Calculated properties

Zn<sub>3</sub>BeTe<sub>4</sub> in I-42m, neutral Te monovacancy, Te-rich regime by r2SCAN+rVV10 -> ΔE<sub>f</sub> 3.51 eV
Ca<sub>6</sub>MoO<sub>8</sub> in Fm-3m, neutral O monovacancy, O-rich regime by DFT-r2SCAN -> ΔE<sub>f</sub> 5.94 eV
ordered CdTe<sub>0.25</sub>Se<sub>0.75</sub> in Pmm2, neutral Te monovacancy, Te-rich regime by r2SCAN+rVV10 -> ΔE<sub>f</sub> 2.56 eV
ZrTa<sub>2</sub>N in P4/nmm, neutral N monovacancy, N-rich regime by DFT-r2SCAN -> ΔE<sub>f</sub> 3.81 eV
CuIn<sub>3</sub>Sb<sub>2</sub>Te<sub>2</sub> in Cmm2, neutral Te monovacancy, Te-rich regime by r2SCAN+rVV10 -> ΔE<sub>f</sub> 2.70 eV
Cu<sub>2</sub>GeTe<sub>2</sub>Se in Imm2, neutral Te monovacancy, Te-rich regime by r2SCAN+rVV10 -> ΔE<sub>f</sub> 1.89 eV
PdRh<sub>2</sub>Se<sub>4</sub> in Fd-3m, neutral Se monovacancy, Se-rich regime by r2SCAN+rVV10 -> ΔE<sub>f</sub> 2.79 eV
La<sub>2</sub>PbTe in P4/mmm, neutral Te monovacancy, Te-rich regime by r2SCAN+rVV10 -> ΔE<sub>f</sub> 4.88 eV
SrPdGa<sub>3</sub> in Cmcm, neutral Sr monovacancy, Sr-rich regime by DFT-PBEsol -> ΔE<sub>f</sub> 3.48 eV
LiNiSbO4 in P4122, neutral O vacancy, O-rich by r2SCAN+U -> ΔE<sub>f</sub> 3.69 eV
MgCdZn<sub>2</sub>S<sub>4</sub> in I-42m, neutral Zn monovacancy, Zn-rich regime by DFT-r2SCAN -> ΔE<sub>f</sub> 4.68 eV
Y3Mg2CrS8 in R-3m, neutral Cr vacancy, Cr-rich by DFT-r2SCAN -> ΔE<sub>f</sub> 5.22 eV
CuCrSbO<sub>6</sub> in P4<sub>2</sub>nm, neutral O monovacancy, O-rich regime by r2SCAN+U -> ΔE<sub>f</sub> 1.64 eV
AgCuZnSnTe<sub>4</sub> in I-4, neutral Cu monovacancy, Cu-rich regime by r2SCAN+rVV10 -> ΔE<sub>f</sub> 0.35 eV
GeSiTe<sub>3</sub> in P1, neutral Ge monovacancy, Ge-rich regime by r2SCAN+rVV10 -> ΔE<sub>f</sub> 1.47 eV
LiCd<sub>2</sub>InS<sub>4</sub> in Cm, neutral S monovacancy, S-rich regime by DFT-HSE06 -> ΔE<sub>f</sub> 2.25 eV